Calculated properties

At the r2SCAN meta-GGA level, B-doped Si3Ge (P-4m2, 1.04% of Si sites substituted, 3.8×10²⁰ cm⁻³) (ordered alloy, periodic neutral dopants, site beside 4 Si, r2SCAN lattice of the undoped material, site symmetry -42m, SOC not included) (remark: the same calculation in HSE06 missed its lab check; another form is close in energy, and other methods may prefer it) shows a calculated ΔE_g (undoped host, same hole density, jellium background) of 0.008 eV, an optical mass m_opt with the acceptors replaced by host atoms and jellium at the same hole count of 0.324 m_0 and an unscreened Drude plasma frequency of the pure host with equivalent jellium-compensated hole doping of 1.27 eV.